Within DFT-r2SCAN, RhV6Hf (P4mm) is found to have a density of 8.37 g/cm³, an energy above the convex hull of competing phases of 57 meV per atom, a cohesive energy (E_coh) of 5.17 eV atom⁻¹ and a DOS(EF) of 1.12 per eV per atom.

Within r2SCAN+U, CrPtZnO3 (P3m1) is found to have a density of 8.74 g/cm³, an energy above the convex hull of competing phases of 96 meV per atom and a DOS(EF) of 0.07 per eV per atom.

beryllia (F-43m) was studied in r2SCAN+rVV10, where its density equals 3.05 g/cm³, its energy above the convex hull of competing phases equals 7 meV per atom and its cohesive energy (E_coh) equals 6.38 eV atom⁻¹. When BeO (P63mc) is measured, the cohesive energy is 6.07 eV per atom. When BeO (α, P63mc) is measured, the density is 3.01 g/cm³.

Ti3Te7 (C2/m) was studied in r2SCAN+rVV10, where its density equals 6.02 g/cm³, its energy above the convex hull of competing phases equals 10 meV per atom, its cohesive energy (E_coh) equals 3.97 eV atom⁻¹ and its DOS(EF) equals 0.37 per eV per atom.

Within DFT-PBEsol, Fe6MoTa2 (R-3m) is found to have a density of 11.98 g/cm³, an energy above the convex hull of competing phases of 7 meV per atom and a DOS(EF) of 1.24 per eV per atom.

BaZr4Si2 (Pbcm) was studied in DFT-r2SCAN, where its density equals 5.23 g/cm³, its energy above the convex hull of competing phases equals 88 meV per atom, its cohesive energy (E_coh) equals 5.50 eV atom⁻¹ and its DOS(EF) equals 0.48 per eV per atom.

V2OS3 (Pm) was studied in r2SCAN+rVV10, where its density equals 3.84 g/cm³, its energy above the convex hull of competing phases equals 52 meV per atom, its cohesive energy (E_coh) equals 5.08 eV atom⁻¹ and its DOS(EF) equals 0.16 per eV per atom.

Ca4SrSi2 (Pnma) was studied in DFT-r2SCAN, where its density equals 2.30 g/cm³, its energy above the convex hull of competing phases equals 136 meV per atom, its cohesive energy (E_coh) equals 3.11 eV atom⁻¹ and its DOS(EF) equals 0.18 per eV per atom.

Within DFT-r2SCAN, La2TiAu4O2 (Cmcm) is found to have a density of 10.52 g/cm³, an energy above the convex hull of competing phases of 187 meV per atom, a cohesive energy (E_coh) of 5.14 eV atom⁻¹ and a DOS(EF) of 0.48 per eV per atom.

Within r2SCAN+U, FeCuBaF6 (P21/c) is found to have a density of 4.76 g/cm³ and an energy above the convex hull of competing phases of 78 meV per atom.

Within DFT-r2SCAN, magnesium bismuthide (R-3) is found to have a density of 5.16 g/cm³, an energy above the convex hull of competing phases of 40 meV per atom and a cohesive energy (E_coh) of 2.22 eV atom⁻¹. Experiment gives Mg3Bi2 (P-3m1) a density of 5.945 g/cm³ (298 K).

YPdGe (Imm2) was studied in DFT-r2SCAN, where its density equals 7.60 g/cm³, its energy above the convex hull of competing phases equals 23 meV per atom, its cohesive energy (E_coh) equals 5.06 eV atom⁻¹ and its DOS(EF) equals 0.59 per eV per atom.

V3Se5 (P-1) was studied in r2SCAN+rVV10, where its density equals 5.70 g/cm³, its energy above the convex hull of competing phases equals 6 meV per atom, its cohesive energy (E_coh) equals 4.50 eV atom⁻¹ and its DOS(EF) equals 0.26 per eV per atom.

Within DFT-r2SCAN, Ga2Mn2Zr (I4/mmm) is found to have a density of 6.67 g/cm³, an energy above the convex hull of competing phases of 82 meV per atom, a cohesive energy (E_coh) of 3.90 eV atom⁻¹ and a DOS(EF) of 0.43 per eV per atom.

Within r2SCAN+rVV10, CrBiBPTe6 (R-3) is found to have a density of 6.04 g/cm³, an energy above the convex hull of competing phases of 99 meV per atom and a cohesive energy (E_coh) of 3.30 eV atom⁻¹.

Within DFT-PBEsol, indium bismuthide (Pnnm) is found to have a density of 7.61 g/cm³, an energy above the convex hull of competing phases of 84 meV per atom and a DOS(EF) of 0.12 per eV per atom.

scandium monosilicide (I41/amd) (no spin) was studied in DFT-r2SCAN, where its density equals 3.36 g/cm³, its cohesive energy (E_coh) equals 5.19 eV atom⁻¹ and its DOS(EF) equals 0.642 per eV per atom. In the lab, ScSi (CrB type, Cmcm) shows a density of 3.36 g/cm³.

Ir2Rh2Ru3V (Fmmm) was studied in DFT-r2SCAN, where its density equals 14.37 g/cm³, its cohesive energy (E_coh) equals 6.26 eV atom⁻¹ and its DOS(EF) equals 0.909 per eV per atom.

Within DFT-r2SCAN, AgTa3Si (C2) is found to have a density of 13.19 g/cm³, an energy above the convex hull of competing phases of 127 meV per atom, a cohesive energy (E_coh) of 6.54 eV atom⁻¹ and a DOS(EF) of 0.50 per eV per atom.

Within r2SCAN+rVV10, NbBi3O3 (P-1) (no spin) is found to have a density of 8.28 g/cm³, a cohesive energy (E_coh) of 4.79 eV atom⁻¹ and a DOS(EF) of 0.081 per eV per atom.

Within r2SCAN+rVV10, BeRbSb (Pnma) is found to have a density of 3.88 g/cm³, an energy above the convex hull of competing phases of 29 meV per atom and a cohesive energy (E_coh) of 2.85 eV atom⁻¹.

Within LAK, barium disilicide (Pbcm) is found to have a density of 3.30 g/cm³ and an energy above the convex hull of competing phases of 40 meV per atom. In experiments on BaSi2 (orthorhombic BaSi2 type, Pnma), the density is 3.54 g/cm³.

strontium nitride (R-3c) was studied in DFT-r2SCAN, where its density equals 4.29 g/cm³, its energy above the convex hull of competing phases equals 37 meV per atom and its cohesive energy (E_coh) equals 3.64 eV atom⁻¹.

Within DFT-r2SCAN, SiNCl (Pca21) is found to have a density of 2.37 g/cm³, an energy above the convex hull of competing phases of -19 meV per atom and a cohesive energy (E_coh) of 4.95 eV atom⁻¹.

Within r2SCAN+rVV10, Te2S5 (P3121) is found to have a density of 3.67 g/cm³, an energy above the convex hull of competing phases of 49 meV per atom and a cohesive energy (E_coh) of 2.86 eV atom⁻¹.

Within DFT-r2SCAN, MgCs2Ge4 (Imm2) is found to have a density of 3.35 g/cm³, an energy above the convex hull of competing phases of 78 meV per atom and a cohesive energy (E_coh) of 2.86 eV atom⁻¹.

GaB (P-3) was studied in DFT-r2SCAN, where its density equals 5.07 g/cm³, its energy above the convex hull of competing phases equals 248 meV per atom, its cohesive energy (E_coh) equals 4.27 eV atom⁻¹ and its DOS(EF) equals 0.27 per eV per atom.

FePdAu2 (P4/mmm) was studied in DFT-r2SCAN, where its density equals 14.67 g/cm³, its energy above the convex hull of competing phases equals 65 meV per atom, its cohesive energy (E_coh) equals 3.93 eV atom⁻¹ and its DOS(EF) equals 0.86 per eV per atom.

Within DFT-PBEsol, RuNi3Sb3 (P21) is found to have a density of 9.47 g/cm³ and a DOS(EF) of 0.54 per eV per atom.

InRuCa2 (C2/m) was studied in DFT-r2SCAN, where its density equals 4.30 g/cm³, its energy above the convex hull of competing phases equals 164 meV per atom, its cohesive energy (E_coh) equals 3.40 eV atom⁻¹ and its DOS(EF) equals 0.55 per eV per atom.

GaAg3SrSe4 (P1) was studied in DFT-r2SCAN, where its density equals 5.80 g/cm³, its energy above the convex hull of competing phases equals 63 meV per atom and its cohesive energy (E_coh) equals 3.35 eV atom⁻¹.

Within DFT-r2SCAN, BiCu5Y2 (R-3m) is found to have a density of 7.68 g/cm³, an energy above the convex hull of competing phases of 62 meV per atom, a cohesive energy (E_coh) of 4.11 eV atom⁻¹ and a DOS(EF) of 0.40 per eV per atom.